Computed values

AlPdYSi$_{2}$ [I-4m2, #119] was studied in DFT-PBEsol, where its theoretical bandgap energy equals 0.00 eV. AuAg$_{2}$MnS$_{4}$ [I-42m, #121] (+1% equibiaxial strain in (001)) was studied in hybrid DFT (HSE06), where its lowest optical-branch frequency at the BZ center (negative for an imaginary mode) equals -28.56 cm⁻¹.